DFT results

bare Si(100), with buckled dimers (p(2×2)), one impact of a neutral 25 eV Cl atom, incident along the normal, aimed at a point 0.1 Å from the highest Si atom, on a line that passes 0.10 Å from Si at the top and 1.82 Å from Si 1.4 Å below the top, slab at 0 K, at the moment of the greatest force on the projectile
functional: RPBE on r2SCAN geometries
remark: not checked against measurements; one trajectory, not a mean
potential energy (relative to the slab at rest and the projectile far away): 10.11 eV

hydroxylated (0001) surface of α-Al2O3 with a bridging OH density of 15.3 nm⁻², etch step *Al + *OH + HF(g) + NH3(g) → *Al-F + H2O(g) + NH3(g) (HF turning OH into H2O, with NH3 as the proton's relay), 1.37 nm² supercell
functional: RPBE//r2SCAN+rVV10
remark: not checked against measurements; a better way to the gas may need less; a lower path may exist; a surface atom is also pulled from its site
overall barrier (largest rise from any state to a later one, desorption included): 1.88 eV

amorphous InGaZnO4 quenched at 3 K/ps, O atom (bonded to 1 In, 1 Ga and 1 Zn; 2.98 Å from the defect) at an O vacancy holding one H (charge -1; as H on metal; the missing O was bonded to 2 In and 1 Zn; nearest metals Zn at 1.4 Å, Ga at 1.5 Å, In at 2.4 Å, Zn at 2.9 Å and Zn at 3.5 Å)
functional: r²SCAN
remark: not checked against measurements; a learned potential made the glass; metals trap two of the electrons, and in HSE06 such forms are almost never as stable as charge +1; without the cell's charged background, about 0.2 eV higher per unit of positive charge; with the core hole its sign may differ
initial-state O 1s binding-energy shift (relative to its element's mean in the defect-free film): 0.22 eV
initial-state O 1s binding-energy shift (relative to the same atom without the defect): 0.22 eV

molybdenum disilicide (MoSi2) (space group I4/mmm, tetragonal), (101) facet, outer planes as cut: Si/Si/Mo/Si at depths of 0.0/1.0/2.0/3.0 Å, axes: 3.2 × 3.2 × 7.9 Å
functional: RPBE//rev-vdW-DF2
remark: not checked against measurements
work function: 5.54 eV
measured: MoSi2 (I4/mmm): work function 4.73 eV